DFT results

Task: estimate the HSE12 result for Hf$_{2}$N$_{2}$Se in P6$_{3}$/mmc.
Answer: theoretical band gap 1.71 eV

Task: estimate the DFT (LDA) result for SO$_{2}$ (sulfurous anhydride) in Aea2.
Answer: theoretical band gap 2.13 eV

Task: estimate the DFT (PBEsol) result for AlGaPbSe$_{4}$ in P4/nbm.
Answer: theoretical band gap 0.95 eV

Task: estimate the vdW-DF3-opt2 result for Y6AlGaN2 in Fm-3m.
Answer: theoretical band gap 0.00 eV